DFT results

We ran r2SCAN meta-GGA on Ba3Ca(CN2)N2 [Pnma] and found that its electron effective mass along [010] is 0.56 m0, its electron mass parallel to the a-axis is 1.4 m0 and its m<sub>e</sub>*[001] is 1.5 m0.
We ran r2SCAN meta-GGA on CNSbZr<sub>3</sub> [P-3m1] and found that its ΔH<sub>f</sub> is -1.18 eV atom⁻¹.